DFT results

Compound	Case	Method	Remark	Ta 4f7/2 binding energy (referenced to the Fermi level, calibrated to one measured line) [eV]
TaN(100) (cubic, clean, distorted)	surface Ta atom (bonded to 4 N, and to O of the adsorbate; level with the adsorbate-free surface's top heavy atom) beside reacted O3 (split into 3 × O (on Ta)), surface concentration Γ = 0.65 nm⁻²	PBEsol ΔSCF on r²SCAN+rVV10 geometries	its lab check passed, but had no case like this; the thin slab distorts; the surface is metastable, as it has a lower form; the slab is probably too thin, so it may be 0.4 eV off; its calibration, in a metal, may not carry over; other products may be lower	24.10